- orthorhombic-I zirconium(IV) oxide in Pbca, (010)-oriented surface, 5.0 Å slab: DFT-PBEsol ionization potential (IP) 7.21 eV
- Sn₂HfS₄Se₂ in C2/m, two-dimensional (2D) nanosheet, 1-layer-thick film: BEEF-vdW ionization potential (IP) 6.35 eV
- rubidium copper tantalum selenide Rb₂CuTaSe₄ in Fddd, (010)-oriented surface, 13.8 Å slab: optB88-vdW ionization potential (IP) 4.43 eV
- lithium praseodymium antimonide Li₃PrSb₂ in P3̄m1, (101̄0)-oriented surface, 3.9 Å slab: MGGAC ionization potential (IP) 2.94 eV
- barium tellurate in P2₁/c, (001)-oriented surface, 13.5 Å slab: sX-LDA ionization potential (IP) 6.71 eV
- MgPb2SSe2 in P3m1, (11-20) surface, 4.1 Å film: SCAN+rVV10 ionization potential (IP) 5.42 eV
- strontium calcium iodide Sr₂CaI₆ in C2/m, two-dimensional (2D) nanosheet, 1-layer-thick film: HSE06+D3 ionization potential (IP) 7.55 eV
- KHBr₂ in P6₃/mmc, (112̄0)-oriented surface, 10.2 Å slab: DFT-r2SCAN ionization potential (IP) 6.81 eV
- Hf₃S₅Te in P31m, two-dimensional (2D) nanosheet, N = 2 layers: rVV10 (remark: doubtful) ionization potential (IP) 5.91 eV
- aluminum carbide Al₂C in P6₃/mmc, (112̄0)-oriented surface, 9.3 Å slab: DFT-HSE06 ionization potential (IP) 4.34 eV
- gold niobium sulfide AuNbS₃ in P2₁/m, two-dimensional (2D) nanosheet, 1-layer-thick film: DFT (LDA) ionization potential (IP) 5.73 eV
- Ti2N2S in Cmc21, (010) surface, 5.9 Å film: optB88-vdW ionization potential (IP) 5.54 eV